First-principles data

InGa3O6 (P-1) by r2SCAN meta-GGA → volume 11 Å³/atom